Computed values

Ru2Rh2Co3 in R3m by DFT-PBEsol -> lowest zone-centre optic mode frequency (negative when imaginary) 63.03 cm⁻¹
V2WSi6 in C222, neutral W monovacancy, 36-atom cell by DFT (LDA) -> density of states within about 0.4 eV of the Fermi energy 0.410 states/eV per atom
KH2MnPO5(100) slab in Pmn21, 5.7 Å film by DFT-PBEsol (remark: not the ground state) -> ionisation energy 4.09 eV
Cd6HgS4Se3 in R3m, neutral antisite Hg on the S sublattice (site 1 of 4), 42-atom cell, from the pure elements by DFT (r2SCAN) (remark: doubtful) -> defect formation energy 3.70 eV